{"compound": "α-cristobalite SiO2(101) with 4.9 single silanols per nm²", "system": "intact adsorbed iPrOH, coverage 0.61 per nm²", "method": "r2SCAN on r2SCAN+rVV10 geometries", "adsorbate-induced VL shift vs. the surface before adsorption [eV]": -0.44}
{"compound": "the gas-phase dissociation FeH2(CO) → FeH2 + CO", "method": "PBE0-D3(BJ)//ωB97X-D3(BJ)", "remark": "not checked against measurements; a ground state's spin is unsure", "0 K bond dissociation energy [eV]": 0.51}
{"compound": "gas-phase dissociation SiCl3(NHtBu)⁻ → SiCl2(NHtBu)⁻ + Cl", "method": "ωB97M-V//ωB97X-D3(BJ)", "remark": "not checked against measurements", "ΔE of dissociation at 0 K [eV]": 2.69}
{"compound": "amorphous SiOC (9 at.% C, no H, modeled as Si₄₂C₁₀O₆₄)", "system": "reaction Si-O + NH3 → Si-NH2 + H-O of one molecule with one Si-O bond, at one 1.61 Å bond picked as typical, with the attacked Si bonded to 4 O, and the leaving O to 2 Si at an angle of 122° to the bond", "method": "r2SCAN+rVV10", "remark": "the glass is a bond-switching model", "ZPVE contribution to the reactant-complex energy (w.r.t. the infinitely separated molecule and glass) [eV]": 0.18, "ΔZPE‡ relative to the separated gas molecule and glass host [eV]": 0.03}
{"compound": "non-crystalline In–Ga–Zn oxide with [In]:[Ga]:[Zn] = 1:3:2", "system": "O atom (bonded to 2 Ga and 1 Zn; 3.59 Å from the defect) at an O vacancy (charge +2; the missing O was bonded to 1 In, 1 Ga and 1 Zn; nearest metals In at 2.2 Å, Ga at 2.5 Å, Zn at 2.7 Å, Zn at 3.0 Å and Ga at 3.8 Å)", "method": "HSE06 on r2SCAN geometries", "remark": "such values missed their lab check; a learned potential made the glass; includes a lasting rearrangement of the glass", "¹⁷O NMR quadrupolar coupling parameter C_Q [MHz]": 6.49}
{"compound": "a-Al₂O₃ slab with 7.2 surface OH per nm²", "system": "reaction O-H* + SiMe2(C2H4CF3)(NMe2) → O-SiMe2(C2H4CF3)* + HNMe2 (SiMe2(C2H4CF3)(NMe2) = (dimethylamino)dimethyl(3,3,3-trifluoropropyl)silane), 1.11 nm² cell, gas at 10 Pa", "method": "transition-state theory on HSE06-D3(BJ)//r2SCAN+rVV10", "remark": "r2SCAN+rVV10 missed its lab check on sticking probabilities; a higher saddle may lie on the way; one patch of a glass that a learned potential made; the saddle covers only part of the step; the slab has a lower form", "log10 of the site-normalized net reaction rate in s⁻¹ at 150 °C, with competing channels neglected": -1.0, "log10 of the site-normalized net reaction rate in s⁻¹ at 250 °C, with competing channels neglected": -1.9, "log10 of the site-normalized net reaction rate in s⁻¹ at 350 °C, with competing channels neglected": -2.4, "log10 of the site-normalized net reaction rate in s⁻¹ at 450 °C, with competing channels neglected": -2.9}
{"compound": "α-gallium oxide", "space_group": "R3̄c", "system": "arsenic at the gallium position", "method": "r2SCAN with HSE06 band edges", "remark": "the host's gap may be too narrow", "(2+/0) thermodynamic transition level above the valence band edge [eV]": 3.44, "(2+/0) thermodynamic transition level below the conduction band edge [eV]": 1.20}
{"compound": "three-coordinated Si defect (2 × Si, 1 × O neighbors) near the interface of Si(001) with a SiO₂/HfO₂ stack, SiO₂ next to the Si", "system": "0.5 Å into the Si from interface 4, the lower (001) face of Si against SiO2, total charge +1, reaction: Si-H → bare Si + H on a nearby anion", "method": "r²SCAN", "remark": "one path at one site in one model; the products have a lower arrangement; the same calculation in HSE06 missed its lab check", "energy of the final state relative to the neutral passivated site alone and a hole at the valence edge of Si [eV]": 2.31}
{"compound": "zinc-blende gallium arsenide", "space_group": "F4̄3m", "system": "copper at an interstitial site, charge +1, atom: As with 1 Cu at 2.50 Å and 4 Ga at 2.50 Å, 2.5 Å from the defect", "method": "r2SCAN ΔSCF", "remark": "such values missed their lab check; one k-point can split like atoms by about 0.3 eV", "As 3d binding energy shift with respect to the pristine bulk [eV]": 0.32, "initial-state As 3d binding-energy shift with respect to the pristine crystal [eV]": 0.38, "final-state contribution to the As 3d core-level shift relative to the perfect crystal [eV]": -0.06}
{"compound": "AlN(0001) (initially 0.75 ML NH₂ + 0.25 ML NH₃ filling the Al top sites) with 3.0 F atoms per nm² in place of NH₂", "system": "reaction NH2(surface) + HF(g) → F(surface) + NH3(g), 1.00 nm² cell", "method": "r2SCAN+rVV10", "remark": "not checked against measurements; the polar slab has an unscreened field", "avg. reaction energy, zero to current coverage [eV]": -1.63, "incremental reaction energy, averaged from 1.0 per nm² up to this coverage [eV]": -1.59}
{"compound": "gas-phase reaction TaF3(OH)2 → TaF2(OH)2 + F", "method": "r2SCAN-D4//PBE0-D3(BJ)", "BDE_298 [kJ/mol]": 591.4}
{"compound": "interstitial H in non-crystalline In-Zn oxide of metal ratio In:Zn = 1:5", "system": "150-atom sample no. 4, Fermi level at the conduction band minimum, against ½H2", "method": "HSE", "remark": "a learned potential made the glass; the activation energy is too high, to judge by measurements", "formation plus migration energy for long-range diffusion, from the lowest-energy site, charge state +1 [eV]": -0.01}
{"compound": "gas-phase reaction Ga(allyl)Me2 → GaMe2 + allyl", "method": "a collision-limit estimate on PBE0-D3(BJ)", "remark": "not checked against measurements", "log10 of the upper-bound first-order rate constant (s⁻¹) in the high-pressure limit at 200 °C": -8.0, "log10 of the upper-bound first-order rate constant (s⁻¹) in the high-pressure limit at 300 °C": -3.4, "log10 of the upper-bound first-order rate constant (s⁻¹) in the high-pressure limit at 400 °C": -0.1}
{"compound": "Ir(MeCp)(chd) adsorbed on Ir(211)", "system": "chd: 1,3-cyclohexadiene", "method": "rev-vdW-DF2", "remark": "some starts fell apart, so it may be short-lived", "adsorption zero-point energy difference, adsorbed minus free state [eV]": -0.11, "net charge of the adsorbed species by Bader analysis [e]": -0.28, "adsorption-induced work function shift Δφ for a surface area of 1.82 nm² per adsorbate [eV]": -0.99, "highest-frequency harmonic mode of the adsorbate [cm-1]": 3072}
{"compound": "zinc-blende ZnSe", "system": "arsenic at the zinc position", "method": "r2SCAN with HSE06 band edges", "lower limit of the stable charge states [e]": -1}
{"compound": "reaction TaFCl₂(g) + e⁻ → TaFCl(g) + Cl⁻(g)", "method": "ωB97M-V//ωB97X-D3(BJ)", "remark": "not checked against measurements; a ground state's spin is unsure; spin-contaminated", "thermodynamic threshold (T = 0 K) [eV]": 1.44}
{"compound": "HfZrO4", "space_group": "Pc", "system": "F on O's site next to interstitial H, polar orthorhombic phase, Hf and Zr in alternate (001) planes, charge 0, at a 3-fold site of O, C1 symmetry, local vibrational mode: the 2nd highest of 3", "method": "RPBE at r2SCAN's lattice", "ω_harm (96-site cell, 1 k-point) [cm-1]": 1198}
{"compound": "bixbyite indium oxide", "system": "calcium at the indium position, C2-symmetric In site, charge -1, no free-carrier scattering, 1e20 defects/cm³", "method": "r2SCAN + T-matrix and Boltzmann transport", "remark": "this method missed its lab check on dopants that give free carriers; the defect's scattering is probably a little low", "relative lowering of the 300 K lattice thermal conductivity [%]": 4.4, "additional thermal resistivity at 300 K [m K/kW]": 3.4}
{"compound": "gas-phase dissociative electron attachment e⁻ + SiH2(SiMe3) → SiH2 + SiMe3⁻", "method": "r2SCAN-D4//ωB97X-D3(BJ)", "remark": "not checked against measurements", "thermodynamic threshold (T = 0 K) [eV]": 2.07}
{"compound": "gas-phase dissociative electron attachment e⁻ + GaCl2(NEtMe) → GaCl(NEtMe)⁻ + Cl", "method": "r2SCAN-D4//ωB97X-D3(BJ)", "remark": "not checked against measurements", "thermodynamic threshold (T = 0 K) [eV]": 2.03}
{"compound": "the gas-phase ion-pair formation e⁻ + Si(NMe2)2(OEt) → Si(NMe2)(OEt)⁺ + NMe2⁻ + e⁻", "method": "ωB97M-V//ωB97X-D3(BJ)", "remark": "not checked against measurements", "thermodynamic threshold (T = 0 K) [eV]": 9.28}
{"compound": "TaN", "space_group": "P-6m2", "system": "free-standing 1.3 nm thick (0001) film, 9 atomic layers, both faces Ta-terminated", "method": "r²SCAN", "remark": "magnetic here, unlike the bulk, perhaps spuriously; functionals differ widely on its moments; another spin state competes", "g(E_F), electronic density of states per atom at the Fermi level [states/(eV atom)]": 0.279}
{"compound": "amorphous In-Ga-Zn oxide (In:Ga:Zn = 10:1:1)", "system": "O atom (bonded to 3 In; 3.31 Å from the defect) at an O vacancy holding one H (charge -1; as H on metal; the missing O was bonded to 3 In; nearest metals In at 2.1 Å, In at 2.1 Å, In at 3.1 Å, In at 3.6 Å and Ga at 3.7 Å)", "method": "r²SCAN", "remark": "not checked against measurements; a learned potential made the glass; it may ionize in a larger cell; metals trap two of the electrons, and in HSE06 such forms are almost never as stable as charge +1; includes a lasting rearrangement of the glass; without the cell's charged background, about 0.2 eV higher per unit of positive charge; with the core hole its sign may differ", "O 1s binding energy shift in the initial-state approximation, relative to the O mean in the pristine film [eV]": -0.04, "O 1s BE shift (initial state only, same atom, defective minus pristine) [eV]": -0.04}
{"compound": "bare Co(0001) surface", "system": "reaction Hacac → acac* + H* (by O-H scission; Hacac = acetylacetone (enol)), 0.84 nm² cell", "method": "r2SCAN+rVV10", "remark": "this method missed its lab check on barriers", "activation energy E_a referenced to the adsorbed state [eV]": 0.73, "ΔE‡ relative to the separated reactants [eV]": -0.62}
{"compound": "(201)[010] STGB in rutile SnO₂", "method": "r²SCAN", "remark": "not checked against measurements", "perfect-crystal cleavage energy for the planes of the boundary [J/m^2]": 3.56}
{"compound": "Cu3Au-type Zn₃Ti", "method": "rev-vdW-DF2", "remark": "not checked against measurements", "harmonic formation enthalpy at 298 K [eV per atom]": -0.206}
{"compound": "the reaction CH3C(CH2)(CH3)N* → CH3C(CH)(CH3)N* + H* on Si-terminated hexagonal MoSi2(10-11)", "method": "RPBE//rev-vdW-DF2", "remark": "not checked against measurements", "ΔE_rxn (species adsorbed separately) [eV]": -0.05}
{"compound": "gas-phase dissociation CuCl(PMe3) → CuCl + PMe3", "method": "ωB97M-V//ωB97X-D3(BJ)", "remark": "not checked against measurements", "0 K bond dissociation energy [eV]": 2.19}
{"compound": "AlSb", "space_group": "F-43m", "system": "Sn on Sb's site, charge -1, no free-carrier scattering, 1e20 defects/cm³", "method": "HSE06 (partly with r2SCAN force constants) + T-matrix and Boltzmann transport", "remark": "the same calculation in r2SCAN missed its lab check on dopants that give free carriers; the defect's scattering is probably a little low; the change in the bonds probably reaches beyond the atoms calculated", "mean inverse phonon lifetime at 0.5 THz from defect-induced force-constant changes alone [ns⁻¹]": 0.0044, "mean inverse phonon lifetime at 1 THz from defect-induced force-constant changes alone [ns⁻¹]": 0.084, "mean inverse phonon lifetime at 1.5 THz from defect-induced force-constant changes alone [ns⁻¹]": 1.2, "mean inverse phonon lifetime at 2 THz from defect-induced force-constant changes alone [ns⁻¹]": 14, "mean inverse phonon lifetime at 3 THz from defect-induced force-constant changes alone [ns⁻¹]": 15}
{"compound": "tetragonal zirconium silicate", "space_group": "I4₁/amd", "system": "oxygen monovacancy, charge -1, spin 1/2, about Cs symmetry, nucleus: Si with 3 O at 1.68 to 1.69 Å, 3.25 Å from the atom with the most spin", "method": "HSE", "remark": "the isotropic part lacks core polarization", "²⁹Si Fermi contact term [MHz]": 50.4, "²⁹Si anisotropic hyperfine parameter b (with A∥ = a + 2b) [MHz]": -2.28}
{"compound": "reaction Ru(Cp)* + O* → Ru(cyclo[CCHCHCHCH])* + OH* on Ru(10-15)", "method": "rev-vdW-DF2", "remark": "the barrier may be far too high, as the path may not begin at the reactant's lowest pose", "TS C···H distance (bond cleavage) [Å]": 1.42, "H–O distance in the transition state, forming bond [Å]": 1.20, "magnitude of the imaginary frequency at the transition state in the rigid-slab approximation [cm-1]": 1375, "net atomic Bader charges summed over the adsorbate in the transition state [e]": -0.73, "ZPVE correction to the forward barrier height [eV]": -0.12}
{"compound": "beta-Si3N4", "space_group": "P63/m", "system": "interstitial N, in its lowest form at each charge", "method": "HSE", "remark": "not checked against measurements", "V_rel (q = -1, E_F = VBM) [Å³]": 7.5, "relaxation volume (charge state -1, electron reservoir at the CBM) [Å³]": 5.3, "change in formation energy per unit tensile biaxial strain in the (001) plane for charge state -1 with the Fermi level at the valence band maximum [meV/%]": -174, "lowest slope of formation energy vs. tensile strain among defect orientations, uniaxial stress along [100], charge -1, Fermi level at the valence band maximum [meV/%]": -194, "max ∂E_form/∂ε for [100] uniaxial stress, tension positive, maximum taken over orientations, charge state q = -1, ε_F = VBM [meV/%]": 57}